DFT results

- BaRh2Si9 (space group C2/c): r2SCAN meta-GGA net moment 0.00 μB/atom
- CaSc2O (space group R-3m): r2SCAN meta-GGA net moment 0.00 μB/atom
- MgMoN2 (space group R-3m, rhombohedral): r2SCAN meta-GGA net moment 0.00 μB/atom
- CrIn4 (space group Im-3m, cubic): r2SCAN meta-GGA net moment 0.00 μB/atom
- Ag5Se3 (space group P-1, triclinic): r2SCAN meta-GGA net moment 0.00 μB/atom
- C22H4O2F8 (space group P-1, triclinic): HSE06+D3 net moment 0.00 μB/atom
- Ca2PtSi2 (space group Immm, orthorhombic): r2SCAN meta-GGA net moment 0.00 μB/atom
- Al3Fe4 (space group P1, triclinic): r2SCAN meta-GGA (remark: the magnetic order is undecided) net moment 0.00 μB/atom